DFT results

Task: estimate the rev-vdW-DF2//r2SCAN+rVV10 result for the etch step *HfF2 + HF(g) → *HfF2-F + H (on 1 O) (HF splitting its H-F bond; once the site has reacted with 2 HF) on clean m-HfO$_{2}$(001) (surface area of 1.06 nm² per cell) (remark: not checked against measurements; a barrierless path may exist; a higher saddle may lie on the way; a lower path may exist; the saddle covers only a later part of the step; the saddle may be that of another motion; the surface is metastable, as it has a lower form).
Answer: energy barrier from the adsorbed state 0.28 eV and TS energy relative to separated reactants -0.19 eV

Q: What does r2SCAN+rVV10 give for the reaction MoOCl4 → MoOCl3* + Cl* at a full inhibitor layer of acetic acid (bound by AcOH → C2H3O2* + ½ H2; 7.4 per nm²), less one molecule per cell, on bare (110) face of tungsten (A = 1.48 nm² per cell) (remark: not checked against measurements; the adsorbed precursor is ionized, so this holds only at about one per cell; the inhibitors move aside, over an unknown barrier; the top may be a constrained point on the way into the layer)?
A: The reaction barrier from the adsorbed state is 1.44 eV.

Task: estimate the HSE06-D3(BJ)//r2SCAN+rVV10 result for the etch step (*NH)(*O)SiF2 + HF(g) + H2O(g) → (*O)SiF3···*NH2 + H2O(g) (HF adding across the Si-N back bond, with H2O as the proton's relay; once the site has reacted with 1 HF) on amorphous Si2N2O with 1.7 NH2, 3.4 OH and 3.4 NH per nm² (at the Si that starts bonded to F at 1.58, F at 1.60, O at 1.62 and N at 1.68 Å, 1.18 nm² cell) (remark: r2SCAN+rVV10 missed its lab check on barriers; a lower path may exist; its edge-sharing tetrahedra may be unusually reactive; one patch of a glass that a learned potential made; one site of one small amorphous model; the surface is metastable, as it has a lower form).
Answer: activation energy E$_{a}$ with respect to the adsorbed reactant state 1.42 eV and barrier height relative to the separated reactants 0.19 eV

Task: estimate the HSE06-D3(BJ)//r2SCAN+rVV10 result for the etch step (*O)3SiF + H2O(g) + H2O(g) → (*O)2SiF(OH) + *OH + H2O(g) (H2O breaking the Si-O back bond, with a second H2O as the proton's relay) on amorphous SiO2 with 4.1 OH per nm² (at the Si that starts bonded to F at 1.58, O at 1.60, O at 1.61 and O at 1.63 Å, whose 1.61 Å bond breaks, 1.45 nm² cell) (remark: r2SCAN+rVV10 missed its lab check on barriers; a higher saddle may lie on the way; one patch of a glass that a learned potential made; one site of one small amorphous model; other bonds change too; the reference surface relaxed to a lower form; the surface is metastable, as it has a lower form).
Answer: activation energy E$_{a}$ with respect to the adsorbed reactant state 0.90 eV, barrier height relative to the separated reactants -0.25 eV and ΔE‡_rev (adsorbed products → TS) 1.61 eV

Task: estimate the ωB97M-V//r2SCAN+rVV10 result for the reaction AlCH3(g) + H* → AlH(CH3)* (insertion in a surface bond) at a surface Si atom on 4H-SiC(0001):H (A = 0.98 nm² per surface cell) (remark: not checked against measurements).
Answer: energy barrier measured from the adsorbed state 0.72 eV, transition state energy with respect to the isolated reactants 0.47 eV, reverse barrier relative to an intermediate state 1.67 eV and overall activation energy, largest rise from any state to a later one 0.72 eV

Task: estimate the r2SCAN+rVV10 result for the reaction Zn-O + H2O → Zn-OH + H-O of one molecule with one Zn-O bond in amorphous InGaZnO4 (at one 1.89 Å bond picked as typical, with the attacked Zn bonded to 4 O, and the leaving O to 2 Ga and 1 Zn at angles of 114° and 128° to the bond) (remark: barely checked against measurements; a learned potential made the glass; other bonds change too; probably about 0.2 eV too low, to judge by coupled cluster on molecules; the search is unsure in glasses with a metal; includes the molecule's move from another atom, where it may react more easily; the attacked bond doesn't fully break).
Answer: activation energy relative to the molecule's lowest-energy state next to the bond 1.25 eV

Q: What does r2SCAN+rVV10 give for the reaction GaCl3(g) → GaCl2* + Cl* (dissociative adsorption) at neighbouring atoms of two dimers in one row (bare Si and bare Si) on otherwise H-saturated Si(001)(2×1) (A = 2.36 nm² per surface cell) (remark: this method missed its lab check on barriers; no saddle was found)?
A: The activation barrier relative to the start of the reaction pathway is 0.00 eV.

Q: What does HSE06-D3(BJ)//r2SCAN+rVV10 give for the reaction WCl5 → WCl5* (in which the surface's Si-N bond parts) on amorphous Si$_{3}$N$_{4}$ film surface with NH$_{2}$ and NH site densities of 4.3 and 4.3 nm⁻², respectively (A = 1.16 nm² per cell) (remark: r2SCAN+rVV10 missed its lab check on barriers; includes a surface proton's move; its edge-sharing tetrahedra may be unusually reactive; one patch of a glass that a learned potential made; the slab has a lower form)?
A: The reaction barrier from the adsorbed state is 1.29 eV.

Task: estimate the r2SCAN+rVV10 result for the reaction SiMe3(NMe2) → SiMe3* + NMe2* (with further changes of bonds; SiMe3(NMe2) = (dimethylamino)trimethylsilane) on hexagonal La$_{2}$O$_{3}$(0001) surface with a hydroxyl density of 10.0 OH/nm² (A = 1.20 nm² per cell) (remark: this method missed its lab check on barriers; the slab has a lower form; the surface has many forms, and lower ones may exist).
Answer: reaction barrier from the adsorbed state 1.05 eV and TS energy relative to separated reactants 0.25 eV

Q: What does r2SCAN+rVV10 give for the reaction Si-H + HF → Si-F + H2 of one molecule with one Si-H bond in hydrogenated amorphous silicon nitride (SiN:H) with 20% H (modelled as Si44N62H26) (at one 1.47 Å bond picked as typical, with the attacked Si bonded to H at 1.47, N at 1.72, N at 1.75 and N at 1.85 Å, and the leaving H to 1 Si) (remark: barely checked against measurements; the glass is a bond-switching model; other bonds change too; probably about 0.2 eV too low, to judge by coupled cluster on molecules)?
A: The activation energy relative to the molecule's lowest-energy state next to the bond is 1.37 eV.

Q: What does rev-vdW-DF2//r2SCAN+rVV10 give for the reaction Ge-H* + SiMe3(NMe2) → Ge-SiMe3* + HNMe2 (SiMe3(NMe2) = (dimethylamino)trimethylsilane) on dimerized (100) face of Si$_{0.5}$Ge$_{0.5}$ (2×1 reconstruction, every dimer atom singly H-terminated) (A = 1.22 nm² per cell) (remark: r2SCAN+rVV10 missed its lab check on barriers; one random arrangement of the alloy)?
A: The reaction barrier from the adsorbed state is 0.81 eV and the TS energy relative to separated reactants is 0.35 eV.

Q: What does RPBE//r2SCAN+rVV10 give for the reaction O-H* + O-Hf(C5H5)(NMe2)2* → (O)2Hf(C5H5)(NMe2)* + HNMe2 (later ligand exchange; following O-H* + HfCp(NMe2)3 → O-Hf(C5H5)(NMe2)2* + HNMe2; the grafted Hf is bonded to two O of the surface) on hydroxylated monoclinic ZrO2(-111), with 4.5 bridging OH per nm² (1.33 nm² cell) (remark: r2SCAN+rVV10 missed its lab check on barriers)?
A: The activation energy barrier (E$_{a}$) is 0.49 eV, the ΔE‡_rev (adsorbed products) is 0.63 eV and the ΔE‡_overall, largest rise from any state to a subsequent one, desorption step included is 0.49 eV.

Task: estimate the ωB97M-V//r2SCAN+rVV10 result for the reaction Hacac → C5H7O2* + H* (Hacac = acetylacetone (enol)) on AlN(0001) surface terminated by NH$_{2}$ on three quarters of the top Al and by NH$_{3}$ on the remaining quarter (A = 1.00 nm² per cell) (remark: r2SCAN+rVV10 missed its lab check on barriers; from a constrained structure, not a true saddle; the polar slab has an unscreened field).
Answer: reaction barrier from the adsorbed state 0.55 eV and TS energy relative to separated reactants -0.14 eV

Task: estimate the RPBE//r2SCAN+rVV10 result for the reaction SiH2* → Si* + H2(g) (elimination from an adsorbed fragment; the group's H leaves with one of its own H atoms) bridging the two atoms of one dimer (Ge and Ge) on otherwise adsorbate-free Ge(001)-(2×1) (A = 2.56 nm² per surface cell) (remark: not checked against measurements; a higher saddle may lie on the way; the saddle covers only part of the step).
Answer: activation energy barrier (E$_{a}$) 1.61 eV and ΔE‡_rev (adsorbed products) 0.62 eV

Task: estimate the HSE06-D3(BJ)//r2SCAN+rVV10 result for the reaction H2(g) + CH3* → H* + CH4(g) (exchange with a surface group; the molecule's H atom bonds to the surface group's C atom, and the rest of the molecule stays on the surface) at a surface Ga atom on otherwise H-terminated GaN(0001) (0.75 ML H coverage, H on an adjacent Ga, 1.05 nm² surface cell) (remark: not checked against measurements).
Answer: energy barrier measured from the adsorbed state 0.91 eV, transition state energy with respect to the isolated reactants 0.67 eV, ΔE‡_rev (adsorbed products) 1.17 eV and ΔE‡_overall, largest rise from any state to a subsequent one, desorption step included 0.91 eV

Task: estimate the rev-vdW-DF2 on r2SCAN+rVV10 geometries result for the reaction P-O + HCl → P-Cl + H-O of one molecule with one P-O bond in phosphosilicate glass with one P to eight Si (modelled as Si32P4O74) (at the bond with the lowest transition state found) (remark: barely checked against measurements; the glass is a bond-switching model; probably about 0.2 eV too low, to judge by coupled cluster on molecules; a higher saddle may lie on the way).
Answer: activation energy relative to the molecule's lowest-energy state next to the bond 1.38 eV